Relaxed structures from a DFT study of Ga on Hf's site near the interface of amorphous HfO2 on amorphous InGaZn4O7

They can include metastable forms and reference structures, such as a clean host or a free molecule. Learned potentials proposed many of the starting structures, and made any amorphous part.

A periodic cell (Ga12Hf39In11O157Zn44, charge +1), relaxed in r2SCAN:
263
Lattice="11 0 0 0 11 0 0 0 26.5684" pbc="T T T"
O 4.392 8.632 0.168
O 10.972 7.121 0.516
O 2.985 6.48 0.63
O 9.738 9.498 0.817
In 1.474 2.498 0.867
O 6.791 8.975 0.898
Zn 7.355 7.111 1.1
Zn 0.197 10.765 1.056
O 6.195 5.549 1.293
Zn 5.912 1.805 1.432
O 1.31 4.474 1.477
Zn 2.871 8.355 1.467
O 5.178 10.99 1.523
O 1.87 9.945 1.561
In 8.014 10.515 1.561
O 10.87 1.558 2.024
Zn 4.441 6.006 1.952
Zn 3.341 0.05 2.186
Zn 10.193 7.918 2.151
O 7.814 1.442 2.288
O 2.637 1.849 2.492
Zn 5.559 9.137 2.497
O 5.4 3.255 2.571
O 8.914 4.123 2.665
Zn 6.937 4.369 2.681
Ga 9.312 2.358 2.768
O 8.448 7.256 2.762
O 4.267 7.792 2.873
Zn 1.481 5.174 3.226
O 3.463 5.419 3.602
O 0.126 6.516 3.635
O 7.07 9.958 3.563
Zn 0.995 1.832 3.729
In 3.746 3.215 3.742
O 10.267 9.178 3.893
O 4.018 10.566 4.027
In 9.064 5.705 4.109
Zn 5.815 0.235 4.38
O 1.727 3.524 4.442
Zn 8.223 8.67 4.415
O 9.966 1.876 4.51
O 7.107 4.878 4.61
Ga 3.644 7.047 4.588
O 2.207 8.347 4.575
Zn 10.142 10.938 4.716
Ga 0.415 7.963 4.755
O 5.045 2.059 5.03
O 1.283 0.293 5.101
Ga 2.751 10.025 5.175
Zn 6.381 3.363 5.466
O 8.294 7.196 5.655
O 5.065 7.377 5.708
Zn 1.062 4.68 5.921
O 10.066 4.958 5.855
Zn 9.574 3.066 6.101
Zn 6.546 6.14 6.078
O 8.915 10.411 6.122
O 2.386 6.083 6.27
O 6.026 10.851 6.384
O 0.102 7.942 6.565
Ga 1.195 1.343 6.654
O 7.781 2.424 6.741
Zn 5.388 8.99 6.714
Zn 4.684 1.305 6.768
O 0.465 2.986 6.93
O 5.372 4.5 6.873
O 3.304 9.489 6.894
Ga 7.702 0.508 6.953
In 9.489 6.57 7.311
O 2.866 1.132 7.417
Zn 10.205 9.562 7.366
Zn 3.725 5.287 7.463
Zn 2.001 7.654 7.541
O 0.141 0.274 7.731
O 7.659 5.511 7.949
O 6.372 8.345 8.319
In 6.609 3.638 8.405
O 5.242 2.017 8.509
Ga 2.663 10.451 8.473
Zn 0.654 3.896 8.715
O 10.696 5.582 8.744
O 7.705 0.278 8.771
O 3.516 6.886 8.827
O 9.414 8.392 8.761
O 2.619 4.144 8.877
O 1.488 9.057 8.866
Zn 3.318 2.35 9.208
Zn 4.644 8.358 9.383
Ga 0.246 0.924 9.46
Zn 5.744 0.541 9.63
In 6.75 6.459 9.554
O 4.205 10.24 9.604
O 2.049 0.754 9.849
O 10.691 2.603 9.805
In 7.721 9.354 9.799
O 5.364 4.902 10.022
In 10.951 8.939 10.313
O 7.37 3.119 10.417
In 3.307 5.507 10.432
O 10.117 10.881 10.419
Zn 8.243 1.343 10.474
Ga 10.264 5.923 10.474
O 6.08 8.002 10.808
O 8.409 6.139 10.88
O 4.053 2.101 11.049
O 0.508 7.115 11.121
O 6.875 10.976 11.121
Zn 5.559 3.347 11.334
O 8.922 8.889 11.522
In 3.338 10.959 11.53
Zn 8.383 4.291 11.647
O 10.383 4.557 11.732
Zn 10.736 2.636 11.752
O 2.274 4.592 12.048
O 1.579 9.791 11.968
O 3.711 6.9 12.078
Zn 2.063 7.947 12.193
O 9.076 1.589 12.328
Zn 9.44 10.625 12.287
Zn 2.689 2.652 12.395
Zn 8.248 7.409 12.542
Ga 5.191 7.944 12.458
O 4.702 9.699 12.643
O 0.968 1.811 12.956
Zn 0.599 5.429 13.046
Zn 6.386 10.768 12.986
O 5.097 3.996 13.142
O 3.687 0.911 13.44
O 6.478 7.068 13.452
O 8.126 4.136 13.579
Zn 3.42 5.066 13.616
Zn 1.077 10.808 13.709
O 6.571 1.626 13.791
O 1.405 7.097 13.8
Ga 8.295 2.296 13.894
O 9.455 6.714 13.895
Zn 6.4 5.105 13.962
O 10.177 9.949 13.951
Zn 10.751 8.075 14.314
O 2.838 3.168 14.414
O 7.098 9.581 14.376
Hf 4.766 2.243 14.595
O 10.931 4.366 14.625
Zn 4.096 10.274 14.66
O 2.219 9.675 14.935
Hf 0.933 2.612 14.954
O 4.517 8.293 14.989
O 9.564 1.892 15.194
Hf 9.216 5.256 15.28
O 3.135 5.73 15.426
Hf 2.576 7.685 15.481
Hf 8.744 10.178 15.452
O 0.956 0.748 15.555
O 7.126 5.903 15.609
Hf 6.437 7.842 15.591
O 4.832 0.743 15.971
O 5.047 3.747 15.985
O 0.607 7.957 16.142
O 8.42 8.313 16.172
O 8.108 3.838 16.311
O 7.694 0.591 16.432
O 1.737 3.183 16.775
O 10.203 9.972 16.799
Hf 1.278 10.213 16.871
Hf 3.298 4.439 16.996
O 9.719 6 17.062
O 5.337 6.66 17.149
Hf 8.816 2.159 17.191
O 2.798 8.646 17.314
O 6.253 9.354 17.257
Hf 6.516 4.715 17.372
Hf 10.154 7.919 17.551
Hf 5.998 0.436 17.652
O 10.287 3.529 17.991
O 1.9 0.641 18.054
O 5.082 9.61 18.149
O 7.051 2.576 18.205
O 2.817 6.022 18.211
O 10.139 1.058 18.349
O 4.793 4.171 18.439
Hf 4.138 7.604 18.421
Hf 0.889 2.241 18.526
O 7.637 5.685 18.729
O 0.405 9.263 18.735
O 8.774 8.599 18.92
O 7.535 0.203 19.055
Hf 9.556 5.083 19.125
O 0.169 6.616 19.138
O 2.268 3.7 19.233
O 4.947 1.295 19.259
Hf 9.401 10.544 19.548
O 5.647 7.433 19.846
Hf 1.751 5.559 20.049
Hf 4.165 3.199 20.112
O 8.693 3.491 20.229
Hf 7.248 1.913 20.34
O 2.899 7.545 20.329
Hf 7.67 7.71 20.32
O 2.582 10.413 20.441
Hf 1.272 8.92 20.451
O 0.663 1.993 20.551
Ga 4.393 0.132 20.726
O 10.92 4.628 20.738
O 9.01 1.022 20.912
O 8.954 6.36 20.913
O 5.929 3.42 21.036
O 10.984 10.402 21.042
O 3.531 4.946 21.124
O 3.428 1.687 21.332
O 8.442 9.47 21.258
O 6.146 0.567 21.456
Hf 10.007 2.697 21.572
Hf 4.727 7.483 21.677
Hf 1.667 0.737 21.839
O 4.72 9.532 21.756
O 10.98 8.033 22.026
O 1.419 6.013 22.221
O 6.704 8.06 22.184
Hf 10.222 5.891 22.433
O 7.881 2.568 22.613
O 5.737 5.915 22.595
Hf 9.861 9.922 22.78
Hf 6.522 10.114 22.773
Hf 6.55 4.096 22.915
O 1.799 9.716 22.897
O 10.89 1.157 22.956
O 1.77 3.352 23.018
Hf 3.009 4.767 23.113
O 10.296 3.948 23.179
O 3.523 7.286 23.291
O 8.269 5.522 23.403
Hf 1.484 7.733 23.485
O 8.264 10.93 23.527
O 4.646 3.525 23.62
O 2.36 1.048 23.794
O 8.797 8.34 23.802
Hf 7.112 7.098 24.093
O 5.72 0.585 24.22
O 10.915 6.711 24.436
Hf 0.569 2.491 24.486
O 5.932 8.874 24.5
O 10.877 9.6 24.611
Hf 7.763 1.538 24.662
Hf 4.065 1.932 24.849
O 2.438 5.741 24.831
O 7.203 3.606 24.919
Zn 9.156 4.166 24.875
Hf 1.869 10.458 24.959
O 9.555 2.102 25.086
O 5.59 6.124 25.224
O 2.19 8.455 25.267
Hf 3.924 7.215 25.449
O 2.418 2.922 25.632
Hf 9.847 8.114 25.615
O 10.992 4.116 25.729
O 3.666 0.058 25.761
O 8.194 7.001 25.895
O 0.827 0.86 26.039
Hf 5.546 10.199 26.084
Zn 5.935 4.421 26.235
O 7.299 0.385 26.291
O 5.171 2.603 26.349
Hf 1.115 5.635 26.412

A periodic cell (Ga12Hf39In11O157Zn44, charge +1), relaxed in r2SCAN:
263
Lattice="11 0 0 0 11 0 0 0 26.5684" pbc="T T T"
O 4.407 8.59 0.138
O 10.947 7.108 0.547
O 2.952 6.466 0.672
In 1.44 2.508 0.837
O 6.762 8.953 0.939
O 9.716 9.487 0.861
Zn 0.156 10.772 1.038
Zn 7.345 7.1 1.115
O 6.178 5.541 1.313
Zn 5.911 1.781 1.424
Zn 2.87 8.357 1.45
O 1.884 9.966 1.414
O 1.272 4.467 1.478
O 5.178 10.97 1.512
In 7.993 10.497 1.59
O 10.843 1.558 2.015
Zn 4.426 6.01 1.981
Zn 3.327 0.061 2.136
Zn 10.162 7.913 2.175
O 7.792 1.44 2.286
O 2.614 1.852 2.465
O 5.376 3.24 2.547
Zn 5.528 9.14 2.53
O 8.884 4.119 2.683
Zn 6.911 4.355 2.707
Ga 9.29 2.355 2.774
O 8.417 7.252 2.781
O 4.235 7.794 2.885
Zn 1.462 5.174 3.22
O 3.449 5.41 3.614
O 0.105 6.51 3.648
O 7.047 9.96 3.583
Zn 0.976 1.835 3.711
In 3.721 3.207 3.734
O 10.251 9.176 3.907
O 3.988 10.575 3.994
In 9.035 5.71 4.127
Zn 5.784 0.238 4.387
O 1.707 3.522 4.438
O 9.95 1.875 4.511
Zn 8.209 8.703 4.475
O 7.072 4.881 4.621
Ga 3.607 7.035 4.621
O 2.184 8.355 4.566
Zn 10.139 10.939 4.729
Ga 0.397 7.958 4.767
O 5.026 2.067 5.022
O 1.268 0.302 5.09
Ga 2.737 10.032 5.162
Zn 6.366 3.363 5.497
O 8.265 7.196 5.672
O 5.045 7.387 5.718
Zn 1.044 4.693 5.916
O 10.042 4.965 5.866
Zn 9.56 3.07 6.107
Zn 6.518 6.145 6.105
O 8.887 10.387 6.109
O 2.383 6.1 6.255
O 6.002 10.854 6.385
Ga 1.179 1.359 6.641
O 0.085 7.939 6.575
O 7.766 2.424 6.734
Zn 4.67 1.316 6.768
Zn 5.358 8.99 6.752
Ga 7.687 0.506 6.942
O 0.457 3.005 6.927
O 5.343 4.508 6.883
O 3.29 9.5 6.881
In 9.459 6.58 7.335
O 2.849 1.141 7.399
Zn 10.202 9.571 7.379
Zn 3.702 5.306 7.487
Zn 1.985 7.674 7.549
O 0.09 0.314 7.706
O 7.615 5.541 7.977
In 6.572 3.667 8.432
O 6.341 8.357 8.36
O 5.221 2.028 8.508
Ga 2.658 10.471 8.463
Zn 0.633 3.896 8.724
O 10.678 5.583 8.744
O 7.697 0.283 8.756
O 3.482 6.911 8.844
O 9.399 8.398 8.76
O 1.449 9.102 8.835
O 2.599 4.16 8.887
Zn 3.309 2.371 9.213
Ga 0.226 0.938 9.445
Zn 4.624 8.369 9.457
Zn 5.741 0.55 9.62
In 6.727 6.476 9.617
O 4.186 10.263 9.598
O 2.033 0.789 9.831
O 10.665 2.61 9.818
In 7.708 9.358 9.809
O 5.335 4.908 10.032
In 10.946 8.95 10.323
Zn 8.256 1.369 10.442
O 7.357 3.135 10.417
O 10.099 10.887 10.396
In 3.278 5.527 10.452
Ga 10.269 5.929 10.479
O 8.416 6.138 10.893
O 6.033 8.011 10.871
O 4.063 2.113 11.053
O 0.531 7.118 11.095
O 6.889 10.996 11.099
Zn 5.568 3.375 11.379
O 8.926 8.877 11.516
In 3.305 10.996 11.524
Zn 8.399 4.285 11.654
O 10.4 4.563 11.734
Zn 10.751 2.639 11.778
O 1.567 9.803 11.939
O 2.275 4.604 12.078
O 3.695 6.903 12.108
Zn 2.049 7.964 12.21
O 9.066 1.611 12.308
Zn 9.406 10.639 12.258
Zn 2.74 2.684 12.402
Zn 8.278 7.4 12.569
Ga 5.153 7.96 12.584
O 4.688 9.755 12.601
Zn 6.364 10.801 12.947
O 1.012 1.831 12.964
Zn 0.545 5.464 13.078
O 5.128 4.038 13.172
O 3.676 0.937 13.471
O 6.521 7.046 13.451
O 8.158 4.118 13.577
Zn 3.472 5.149 13.61
Zn 1.03 10.868 13.695
O 6.514 1.639 13.775
O 1.376 7.121 13.813
Ga 8.251 2.285 13.885
O 9.533 6.668 13.889
O 10.183 9.985 13.901
Zn 6.457 5.099 14.01
Zn 10.721 8.133 14.329
O 7.121 9.611 14.295
O 2.948 3.21 14.382
O 10.92 4.27 14.633
Zn 4.06 10.274 14.611
Hf 4.799 2.257 14.705
O 4.48 8.236 14.748
O 2.167 9.723 14.894
Hf 1.122 2.697 14.975
O 9.304 1.534 15.196
Hf 9.256 5.244 15.34
O 3.118 5.762 15.441
Hf 8.692 10.36 15.375
Hf 2.564 7.71 15.469
O 0.95 0.858 15.589
O 7.246 5.907 15.636
Hf 6.469 7.86 15.565
O 4.722 0.698 16.015
O 5.117 3.777 16.057
O 8.428 8.365 16.121
O 8.187 3.749 16.248
O 0.608 8.005 16.166
O 7.462 0.529 16.501
O 10.174 10.036 16.663
O 1.837 3.314 16.789
Hf 1.266 10.269 16.857
O 5.819 9.149 17.036
Hf 3.394 4.641 17.142
O 9.807 6.019 17.113
O 5.376 6.628 17.052
O 2.867 8.792 17.229
Hf 8.698 2.051 17.268
Hf 6.605 4.762 17.417
Hf 10.044 8.029 17.459
Hf 5.801 0.142 17.72
O 1.955 0.683 18.041
O 10.262 3.512 18.107
Hf 4.48 8.03 18.229
O 10.198 1.042 18.29
O 2.932 6.23 18.296
O 7.31 2.981 18.405
Hf 0.945 2.301 18.487
O 4.898 4.319 18.519
O 0.281 9.38 18.645
O 7.712 5.877 18.783
O 7.59 0.399 18.915
O 8.713 8.676 18.91
O 5.175 1.623 19.079
O 4.789 9.954 19.079
O 2.361 3.769 19.191
Hf 9.594 5.112 19.207
O 0.265 6.803 19.32
Hf 9.396 10.589 19.549
O 5.629 7.414 19.842
Hf 4.209 3.141 20.066
Hf 1.882 5.647 20.064
Hf 7.21 1.992 20.331
Hf 7.658 7.654 20.279
Hf 1.09 8.75 20.344
O 0.727 1.96 20.499
O 8.678 3.659 20.461
O 2.422 10.246 20.497
O 2.775 7.54 20.605
Ga 4.328 10.836 20.631
O 10.996 4.639 20.73
O 9.022 1.132 20.833
O 8.995 6.397 20.981
O 10.911 10.326 21.043
O 5.897 3.418 21.108
O 3.462 1.498 21.151
O 3.569 4.959 21.186
O 6.12 0.465 21.291
O 8.374 9.532 21.264
Hf 10.12 2.711 21.526
Hf 4.685 7.43 21.667
Hf 1.678 0.635 21.804
O 4.654 9.447 21.945
O 6.72 8.023 22.144
O 10.983 7.985 22.062
O 1.406 5.931 22.324
Hf 10.251 5.882 22.476
O 5.814 5.909 22.615
Hf 6.563 10.077 22.648
O 7.782 2.462 22.685
Hf 9.888 9.848 22.815
O 10.894 1.134 22.92
Hf 6.538 4.062 22.949
O 1.781 3.25 22.953
O 1.709 9.713 23.008
Hf 2.986 4.711 23.129
O 10.335 3.902 23.184
O 3.566 7.181 23.358
O 8.307 5.434 23.497
Hf 1.551 7.706 23.459
O 4.648 3.5 23.638
O 8.282 10.849 23.555
O 2.388 0.988 23.784
O 8.872 8.216 23.752
Hf 7.118 7.093 24.075
O 5.74 0.593 24.191
Hf 0.59 2.439 24.455
O 10.98 6.698 24.483
O 6.053 8.872 24.492
Hf 7.739 1.46 24.638
O 10.812 9.641 24.707
Hf 4.074 1.871 24.814
Zn 9.154 4.08 24.849
O 2.476 5.63 24.896
O 7.201 3.547 24.985
Hf 1.867 10.414 25.008
O 9.548 2.102 25.071
O 5.616 6.088 25.238
O 2.183 8.393 25.276
Hf 3.915 7.122 25.482
O 2.438 2.866 25.605
Hf 9.862 8.088 25.631
O 0.014 4.066 25.724
O 3.696 0.022 25.754
O 8.169 7.042 25.912
O 0.807 0.867 26.026
Hf 5.568 10.147 26.05
O 7.296 0.339 26.3
O 5.188 2.592 26.348
Zn 5.936 4.407 26.26
Hf 1.089 5.628 26.406

A periodic cell (Ga12Hf39In11O157Zn44, charge +2, net moment 1 μB), relaxed in r2SCAN:
263
Lattice="11 0 0 0 11 0 0 0 26.5684" pbc="T T T"
O 4.422 8.588 0.103
O 10.953 7.105 0.556
O 2.964 6.461 0.656
In 1.419 2.535 0.831
O 6.759 8.969 0.942
O 9.714 9.483 0.884
Zn 0.116 10.805 1.024
Zn 7.34 7.119 1.122
O 1.907 10.007 1.188
O 6.168 5.565 1.316
Zn 5.917 1.79 1.429
Zn 2.874 8.378 1.4
O 1.27 4.489 1.479
O 5.173 10.994 1.49
In 7.988 10.501 1.6
O 10.82 1.57 2.011
Zn 4.414 6.017 1.984
Zn 3.313 0.082 2.076
Zn 10.154 7.909 2.186
O 7.774 1.447 2.284
O 2.586 1.856 2.455
O 5.336 3.261 2.507
Zn 5.514 9.159 2.521
O 8.857 4.13 2.682
Zn 6.882 4.364 2.707
Ga 9.268 2.369 2.773
O 8.405 7.265 2.794
O 4.202 7.821 2.858
Zn 1.446 5.192 3.224
O 3.434 5.43 3.619
O 7.023 9.972 3.588
Zn 0.955 1.851 3.704
In 3.698 3.215 3.719
O 0.085 6.52 3.658
O 10.238 9.189 3.913
O 3.954 10.591 3.951
In 9.01 5.715 4.13
Zn 5.749 0.244 4.382
O 1.69 3.534 4.436
O 9.928 1.889 4.509
Zn 8.184 8.696 4.456
O 7.042 4.896 4.618
Ga 3.593 7.068 4.596
O 2.161 8.372 4.559
Zn 10.112 10.954 4.72
Ga 0.376 7.967 4.777
O 5.007 2.083 5.012
O 1.252 0.319 5.079
Ga 2.719 10.053 5.142
Zn 6.34 3.381 5.498
O 8.237 7.207 5.681
O 5.02 7.41 5.71
Zn 1.016 4.702 5.914
O 10.014 4.974 5.871
Zn 9.535 3.078 6.103
Zn 6.489 6.164 6.097
O 8.865 10.417 6.108
O 2.345 6.11 6.27
O 5.973 10.87 6.386
Ga 1.164 1.373 6.627
O 0.061 7.952 6.584
O 7.738 2.444 6.739
Zn 4.655 1.344 6.765
Zn 5.336 9.004 6.757
Ga 7.658 0.527 6.935
O 0.432 3.01 6.929
O 5.325 4.525 6.89
O 3.271 9.528 6.864
In 9.43 6.586 7.335
O 2.834 1.169 7.396
Zn 10.161 9.582 7.357
Zn 3.678 5.319 7.471
Zn 1.958 7.68 7.548
O 0.106 0.297 7.701
O 7.589 5.565 8.008
In 6.561 3.689 8.435
O 6.316 8.374 8.384
Ga 2.635 10.489 8.438
O 5.204 2.05 8.518
Zn 0.612 3.907 8.717
O 10.662 5.596 8.742
O 7.676 0.297 8.751
O 3.479 6.929 8.84
O 9.379 8.416 8.759
O 2.578 4.173 8.905
O 1.467 9.1 8.858
Zn 3.3 2.386 9.2
Ga 0.201 0.948 9.428
Zn 4.596 8.395 9.471
Zn 5.736 0.557 9.607
In 6.69 6.507 9.643
O 4.165 10.291 9.591
O 2.009 0.812 9.821
O 10.629 2.616 9.806
In 7.695 9.375 9.809
O 5.319 4.923 10.062
In 10.924 8.957 10.296
Zn 8.256 1.375 10.427
O 7.338 3.134 10.425
In 3.267 5.562 10.439
O 10.085 10.897 10.395
Ga 10.253 5.939 10.474
O 8.398 6.152 10.897
O 5.984 8.058 10.912
O 6.883 0.008 11.097
O 4.035 2.107 11.079
O 0.505 7.135 11.098
Zn 5.551 3.379 11.383
In 3.25 0.009 11.477
O 8.91 8.893 11.518
Zn 8.386 4.293 11.632
O 10.389 4.566 11.726
Zn 10.732 2.639 11.765
O 1.548 9.812 11.951
O 2.26 4.66 12.083
O 3.691 6.929 12.126
Zn 2.022 7.965 12.2
O 9.068 1.605 12.308
Zn 2.657 2.755 12.285
Zn 9.416 10.637 12.268
Zn 8.29 7.405 12.559
Ga 5.125 8.006 12.646
O 4.66 9.858 12.649
O 1.018 1.826 12.93
Zn 6.413 10.789 12.941
Zn 0.505 5.477 13.083
O 5.143 4.066 13.185
O 3.615 0.886 13.522
O 6.547 7.099 13.464
O 8.159 4.119 13.564
Zn 3.5 5.191 13.568
O 6.491 1.643 13.741
Zn 1.019 10.839 13.703
Ga 8.225 2.288 13.841
O 1.379 7.116 13.809
O 9.559 6.658 13.867
O 10.153 9.965 13.925
Zn 6.481 5.146 13.98
O 3.001 3.079 14.283
Zn 10.732 8.128 14.351
O 7.08 9.68 14.396
O 10.911 4.216 14.635
Hf 4.851 2.293 14.729
O 4.485 8.203 14.704
Zn 4.089 10.22 14.701
O 2.171 9.712 14.916
Hf 1.16 2.678 14.961
O 9.125 1.455 15.21
Hf 9.268 5.256 15.328
O 3.115 5.701 15.416
Hf 8.716 10.32 15.443
Hf 2.562 7.663 15.47
O 0.875 0.86 15.57
O 7.249 5.901 15.637
Hf 6.476 7.849 15.6
O 4.784 0.667 15.978
O 5.14 3.751 16.069
O 8.428 8.327 16.149
O 8.198 3.772 16.231
O 0.635 7.921 16.169
O 1.911 3.275 16.746
O 10.233 9.957 16.653
O 7.593 0.428 16.872
Hf 1.29 10.253 16.854
O 9.815 5.99 17.106
O 5.365 6.582 17.058
O 5.765 9.109 17.051
Hf 8.811 2.145 17.25
Hf 3.428 4.63 17.163
O 2.878 8.77 17.21
Hf 6.632 4.761 17.436
Hf 10.1 7.981 17.49
Hf 5.702 0.098 17.769
O 1.991 0.673 18.012
O 10.31 3.505 18.067
O 10.201 1.01 18.294
O 2.938 6.226 18.279
Hf 4.447 7.971 18.264
O 7.368 2.897 18.399
Hf 0.974 2.269 18.486
O 4.936 4.304 18.532
O 0.337 9.367 18.662
O 7.736 5.852 18.778
O 8.777 8.652 18.922
O 7.449 0.158 19.04
O 5.146 1.604 19.07
O 4.7 9.919 19.091
O 2.386 3.761 19.152
Hf 9.629 5.11 19.213
O 0.26 6.776 19.279
Hf 9.477 10.551 19.576
O 5.673 7.418 19.842
Hf 4.215 3.119 20.073
Hf 1.891 5.627 20.066
Hf 7.229 2.017 20.344
Hf 7.699 7.66 20.296
Hf 1.141 8.748 20.364
O 0.759 1.946 20.49
O 8.71 3.668 20.457
O 2.435 10.247 20.549
O 2.825 7.533 20.552
O 0.041 4.618 20.705
Ga 4.335 10.828 20.657
O 9.029 1.134 20.773
O 9.024 6.383 20.987
O 5.914 3.417 21.1
O 10.934 10.321 21.055
O 6.17 0.436 21.241
O 3.495 1.488 21.2
O 3.57 4.935 21.165
O 8.424 9.514 21.269
Hf 10.139 2.706 21.513
Hf 4.725 7.434 21.67
Hf 1.695 0.638 21.845
O 4.688 9.451 21.959
O 0.021 7.976 22.056
O 6.748 8.023 22.146
O 1.429 5.931 22.307
Hf 10.272 5.878 22.497
O 5.822 5.904 22.602
Hf 6.607 10.066 22.647
O 7.79 2.465 22.666
Hf 9.937 9.819 22.844
O 10.901 1.149 22.91
O 1.832 3.229 22.958
Hf 6.554 4.064 22.95
Hf 3.01 4.704 23.119
O 1.681 9.715 23.061
O 10.367 3.906 23.163
O 3.586 7.203 23.35
O 8.313 5.4 23.531
Hf 1.573 7.699 23.476
O 8.323 10.837 23.548
O 4.672 3.496 23.629
O 8.917 8.179 23.737
O 2.374 0.97 23.829
Hf 7.141 7.089 24.075
O 5.77 0.596 24.156
Hf 0.617 2.437 24.45
O 10.995 6.684 24.488
O 6.109 8.88 24.483
Hf 7.755 1.441 24.621
Hf 4.067 1.857 24.77
Zn 9.182 4.074 24.846
O 10.8 9.655 24.761
O 2.487 5.632 24.873
O 7.195 3.52 25.006
O 9.554 2.125 25.053
Hf 1.876 10.398 25.104
O 5.634 6.083 25.219
O 2.173 8.361 25.299
Hf 3.933 7.111 25.472
O 2.492 2.862 25.624
O 3.739 0.032 25.737
O 0.051 4.057 25.72
Hf 9.869 8.08 25.652
O 8.171 7.05 25.915
O 0.793 0.903 26.024
Hf 5.599 10.143 26.046
O 7.324 0.335 26.286
O 5.26 2.605 26.312
Zn 5.956 4.439 26.274
Hf 1.108 5.642 26.4
